DFT results

- Mg1 P4 Rh6 in P-6m2: r2SCAN −ε1/ε2 at 633 nm 0.00, reflectivity R(λ = 633 nm) 49 %, daylight transmittance at a film thickness of 10 nm 26 %, reflectance contrast between polarisations at 633 nm 3 points, imaginary part of the interband dielectric function averaged over 800–2500 nm 28.3, mean absorption cross section per unit volume of a small sphere in water at wavelengths from 700 to 1350 nm 5.8 μm² per μm³
- ScAgGe in P-62m: r2SCAN −ε1/ε2 at 633 nm 0.00, reflectivity R(λ = 633 nm) 49 %, daylight transmittance at a film thickness of 10 nm 21 %, reflectance contrast between polarisations at 633 nm 5 points, imaginary part of the interband dielectric function averaged over 800–2500 nm 23.2, mean absorption cross section per unit volume of a small sphere in water at wavelengths from 700 to 1350 nm 4.1 μm² per μm³
- Au1 Ge1 Sc1 in P63mc: r2SCAN −ε1/ε2 at 633 nm 0.00, reflectivity R(λ = 633 nm) 51 %, daylight transmittance at a film thickness of 10 nm 16 %, reflectance contrast between polarisations at 633 nm 6 points
- H1 I1 Y1 in R-3m: r2SCAN −ε1/ε2 at 633 nm 0.00, reflectivity R(λ = 633 nm) 29 %, daylight transmittance at a film thickness of 10 nm 47 %
- costibite CoSbS in Pmn21: r2SCAN −ε1/ε2 at 633 nm 0.00, reflectivity R(λ = 633 nm) 50 %, daylight transmittance at a film thickness of 10 nm 22 %, reflectance contrast between polarisations at 633 nm 3 points, imaginary part of the interband dielectric function averaged over 800–2500 nm 4.0, mean absorption cross section per unit volume of a small sphere in water at wavelengths from 700 to 1350 nm 1.4 μm² per μm³
- Pd1 Sn1 Te1 in F-43m: r2SCAN −ε1/ε2 at 633 nm 0.09, reflectivity R(λ = 633 nm) 59 %, daylight transmittance at a film thickness of 10 nm 17 %, reflectance contrast between polarisations at 633 nm 0 points, imaginary part of the interband dielectric function averaged over 800–2500 nm 50.6, mean absorption cross section per unit volume of a small sphere in water at wavelengths from 700 to 1350 nm 4.4 μm² per μm³
- geversite (platinum diantimonide): r2SCAN −ε1/ε2 at 633 nm 0.00, reflectivity R(λ = 633 nm) 56 %, daylight transmittance at a film thickness of 10 nm 11 %, reflectance contrast between polarisations at 633 nm 0 points, imaginary part of the interband dielectric function averaged over 800–2500 nm 14.5, mean absorption cross section per unit volume of a small sphere in water at wavelengths from 700 to 1350 nm 1.8 μm² per μm³